thermal ALD of CuAl2 on Al/Cu-terminated θ-CuAl2(101) from Cu(hfac)2, then Al(N(CH3)2)3, then H2, doses: 10 Pa for 2 s then 100 Pa for 10 s then 100 Pa for 10 s, with 5 s purges, hfac: hexafluoroacetylacetonate by a mean-field microkinetic model on rev-vdW-DF2 (worse than guessing on published processes) (remark: this model missed its lab check; the precursor already loosens a ligand as it lands; the model has no sink for the precursor's carbon, so any that stays limits growth; saturation is unsure, as dense layers rebuild the surface; no growth of CuAl2, with solid AlF3 favoured; that may be false, as this functional puts deposition too far uphill) → net number of Al atoms deposited per unit area per cycle at 100 °C 0.00 atoms/nm², net number of Cu atoms deposited per unit area per cycle at 100 °C 0.00 atoms/nm²
baddeleyite-type HfO₂, O vacancy next to an Y substitutional on Hf, on the O site with 3 Hf neighbours at a mean 2.08 Å, net spin 1 μB at charge 0 and 0 μB at charge -1 by DFT-r2SCAN (remark: such barriers missed their lab check, and real ones can be far lower) → ΔE_b for electron capture, q = 0 (classical, from potential energy curves along the configuration coordinate) 0.00 eV, Marcus activation energy for electron capture by the defect in charge state 0 0.00 eV
single Mn adatom on free-standing pristine graphene under 2% biaxial tensile strain by HSE06+rVV10 on r2SCAN+rVV10 geometries (remark: not checked against measurements; assumes that the spin changes freely) → cross-layer diffusion barrier starting at the landing site 8.31 eV
the aqueous conversion of [Cr(CH3N5)(OH)2(H2O)3]⁺ (octahedral, quartet, ligand bound by 1 ring N, protonated at ring N) to [Cr(CH2N5)(OH)(H2O)4]⁺ (octahedral, quartet, ligand bound by 1 ring N), balanced by liquid water; ligand, in any protonation state: 5-aminotetrazolate by ωB97M-V/SMD//B3LYP-D4 with no outer waters (remark: not checked against measurements) → standard Gibbs energy change at 25 °C 9.9 kJ/mol
amorphous indium gallium oxide with an atomic In:Ga ratio of 3:1, O atom (bonded to 3 In and 1 Ga at 1.81 to 2.62 Å), defect-free, quenched sample 5 by LAK on r2SCAN geometries (remark: such values missed their lab check; a learned potential made the glass; the sign means little, as η is near 1) → C_Q (e²qQ/h) of ¹⁷O -2.52 MHz
amorphous indium zinc oxide with an atomic In:Zn ratio of 5:1, In atom (with a share of the trapped electrons; neighbours O at 2.14, 2.25, 2.26 and 2.27 Å; nearest metal In at 3.03 Å; 3.35 Å from the defect) at interstitial H (charge -1; as a hydroxyl; nearest metals Zn at 2.5 Å, In at 2.6 Å, In at 2.6 Å, In at 2.7 Å and In at 3.1 Å) by HSE06 on r2SCAN geometries (remark: such values missed their lab check, which had only other elements; a learned potential made the glass; it may ionize in a larger cell; metals trap two of the electrons, and in HSE06 such forms are almost never as stable as charge +1; includes a lasting rearrangement of the glass) → ¹¹⁵In nuclear quadrupole coupling constant (C_Q) -169 MHz, quadrupole asymmetry parameter η 0.39
Ga₃AlP₄ (P4̄3m), Br substitutional on P, an ordered alloy by DFT-HSE06 → d_NN(Br–Al) at q = +2 2.57 Å, magnitude of the Br displacement from its lattice site for defect charge +2 0.03 Å, d_NN(Br–Al) at q = +1 2.53 Å, magnitude of the Br displacement from its lattice site for defect charge +1 0.04 Å, d_NN(Br–Al) at q = 0 2.46 Å, magnitude of the Br displacement from its lattice site for defect charge 0 0.04 Å
SiH3CH3 adsorbed on Ni/Si-terminated NiSi(111) precovered with 1.9 acac per nm², 1.54 nm² cell, acac: acetylacetonate by rev-vdW-DF2 → intramolecular C–H bond length of the adsorbed species 1.10 Å, intramolecular C–Si bond length of the adsorbed species 1.88 Å, r_max(Si–H), adsorbate-internal bonds 1.50 Å
solid Mo(C4H6F3O)4O (C4H6F3O has SMILES CC(C)([O-])C(F)(F)F), molecular crystal, space group P-1, hypothetical packing copied from the W analogue by r2SCAN+rVV10//rev-vdW-DF2 (remark: the same calculation in rev-vdW-DF2 missed its lab check on differences between like compounds; melting and decomposition are ignored; a very soft mode may overstate the entropy and pressure) → base-10 logarithm of the vapor pressure in Pa at 125 °C -0.5
3C-SiC (F-43m), B on C's site, net spin 1 μB at charge 0 and 0 μB at charge -1 by r2SCAN + one-dimensional multiphonon theory with HSE06 coupling (remark: other routes probably dominate; such values missed their lab check badly, and real capture can be far faster) → electron trapping cross-section at 300 K, direct multiphonon mechanism, trap charge 0 before capture 4.9e-21 cm²
As replacing Ga near the interface between an Al₂O₃ overlayer and In₀.₅Ga₀.₅As(110), 9.1 Å into the In0.5Ga0.5As from interface 2, the lower (110) face of In0.5Ga0.5As against Al2O3, at a site bonded to 4 As, Fermi level at the VBM of In0.5Ga0.5As, against grey As and α-Ga by HISS (remark: one site in one model; a hybrid's energy for a metal is a doubtful reference; not checked against measurements) → defect formation energy in charge state +2 1.59 eV, defect formation energy in charge state +1 1.91 eV, defect formation energy in charge state 0 2.60 eV
hexagonal La2O3 (P-3m1), Ge on La's site next to N on O's site, charge +3, spin 1/2, on the O site with 4 La at a mean 2.39 Å, about C1 symmetry, nucleus: O with 1 N at 1.35 Å and 5 La at 2.76 to 3.17 Å, 1.35 Å from the atom with the most spin by PBEsol on HSE06 geometries → ¹⁷O Fermi contact term -12.9 MHz, ¹⁷O anisotropic HFCC A_aniso (A∥ = A_iso + 2A_aniso) -49.0 MHz, C_Q(¹⁷O) -10.4 MHz, net spin within the atom's Voronoi cell 0.299 electrons
NbB₂ (P6/mmm), V_B–F complex, F next to 1 B, including the vacancy's formation, F taken from HF with release of H2, removed B referred to the pure element by DFT-r2SCAN (remark: not checked against measurements; the real crystal is probably full of vacancies, unlike this ideal one) → energy of solution ΔE_sol (ZPE not included) 4.07 eV, heat of solution with zero-point correction 4.02 eV
the reaction SiH2Cl2* → SiHCl2* + H* on Si-terminated IrSi(011) (axes b < a < c) precovered with 5.1 F per nm², 1.57 nm² cell by harmonic transition-state theory on rev-vdW-DF2 (remark: this method missed its lab check on clean surfaces' barriers; it may split as it lands) → log10(k_1/s⁻¹), forward step, T = 200 °C 10.9, log10(k_1/s⁻¹), forward step, T = 300 °C 11.1, log10(k_1/s⁻¹), forward step, T = 400 °C 11.3
InGaZnO₄ (P2/m), Ga vacancy next to a Zn-on-Ga antisite defect, with its cations ordered, net spin 1 μB at charge -1 and 0 μB at charge -2 by DFT-r2SCAN (remark: one charge is never the lowest (negative U); the spin is unsure; the pair isn't bound at some charges; one vibration describes it poorly; from an extrapolated curve; such barriers missed their lab check, and real ones can be far lower) → Marcus activation energy for electron capture by the defect in charge state -1 0.09 eV, classical barrier for hole capture at charge state -2 (configuration-coordinate diagram) 0.04 eV, activation barrier for capture of a hole at charge -2, Marcus model 0.00 eV
a-Ga₂O₃, Ga atom (bonded to 4 O; 3.94 Å from the defect) at an O vacancy (charge 0; the missing O was bonded to 3 Ga; nearest metals Ga at 1.6 Å, Ga at 1.6 Å, Ga at 2.7 Å, Ga at 3.1 Å and Ga at 3.6 Å) by DFT-r2SCAN (remark: not checked against measurements; a learned potential made the glass; with the core hole its sign may differ) → Ga 1s BE shift (initial state only) vs. mean Ga BE of the defect-free film -0.01 eV, ΔE_B(Ga 1s, initial state) with respect to the same site in the defect-free cell -0.31 eV
WSi₂ (I4/mmm), Cd interstitial by optB86b-vdW on r2SCAN geometries (remark: not checked against measurements; may not be converged with the cell's size; a lower, disordered structure isn't counted; it pushes an atom of Si off its site) → E_sol(Cd) vs. bulk Cd 7.81 eV
two-Si-backed N dangling-bond trap near Si₃N₄ on polar-face Al₀.₂₅Ga₀.₇₅N, 4.8 Å into the amorphous Si3N4 from interface 2, the N face, (000-1), of Al0.25Ga0.75N against Si3N4, total charge 0, reaction: N-H + H′2 → N-H′ + HH′ by RPBE (remark: one path at one site in one model; not checked against measurements) → reaction energy 0.00 eV
MgO, Pd substitutional on Mg, charge +2, no free-carrier scattering by HSE06 (partly with r2SCAN force constants) + T-matrix and Boltzmann transport (remark: the same calculation in r2SCAN missed its lab check on dopants that give free carriers; the defect's scattering is probably a little low) → phononic thermal conductivity at 300 K with 1 × 10¹⁷ defects per cubic centimeter 54.8 W/m·K, phononic thermal conductivity at 300 K with 1 × 10¹⁸ defects per cubic centimeter 54.6 W/m·K, phonon thermal conductivity at 300 K and a defect density of 1 × 10¹⁹ cm⁻³ 52.7 W/m·K, lattice thermal conductivity κ_L (300 K, 1e20 defects/cm³) 41.0 W/m·K, 300 K lattice thermal conductivity at a defect density of 1E21 cm-3 18.9 W/m·K
bare 2×2-reconstructed Si(111) containing adatoms and rest atoms, following iodine adsorption to 1.3 × 10¹⁴ cm⁻², removal of one surface atom as SiI2(g), 1.53 nm² cell by rev-vdW-DF2//r2SCAN+rVV10 (remark: not checked against measurements; a rebuilt layer, which a real surface needn't reach; an upper bound) → minimum removal energy over the sites sampled, any ligands coming from the surface 5.08 eV
TiSi₂ (Cmcm), Ge substitutional on Si, the lowest of the inequivalent sites by DFT-r2SCAN → Ge Bader charge -0.85 e, Ge magnetic moment 0 μB, V_rel 2.6 Å3, d_min(Ge-Si) 2.44 Å, d_min(Ge-Ti) 2.59 Å
clean (111) surface of copper, Sn atom (bonded to 4 N, and to 2 Cu of the surface) of intact adsorbed Sn(NMe2)4, coverage 0.67 per nm² by r2SCAN on r2SCAN+rVV10 geometries (remark: partly dissociated, with a bond stretched by over 18%; at best metastable, as a reacted form is lower) → Bader effective charge of tin in the ground state 1.61 e, Q_Bader of Sn (final state, incl. core-hole charge) 1.67 e, Bader electron gain ΔN of the adsorbate in response to core ionization (overestimates the transferred charge) 0.88
(11̄02) surface of α-Al₂O₃ with 0.8 HBr per nm² adsorbed on the clean surface, reaction HBr(g) → HBr(surface, split or whole), 1.22 nm² cell by RPBE//r2SCAN+rVV10 (remark: not checked against measurements) → mean energy change of the reaction on going from zero to this coverage -1.41 eV
ZrSiO₄ (amorphous), reaction Si-O + NH3 → Si-NH2 + H-O of one molecule with one Si-O bond, at one 1.64 Å bond picked as typical, with the attacked Si bonded to 4 O, and the leaving O to 2 Si at an angle of 120° to the bond by rev-vdW-DF2 on r2SCAN+rVV10 geometries (remark: barely checked against measurements; a learned potential made the glass; other bonds change too; probably about 0.2 eV too low, to judge by coupled cluster on molecules; the search is unsure in glasses with a metal; the highest of 2 saddles) → E(TS) − E(free molecule) − E(empty glass) 1.93 eV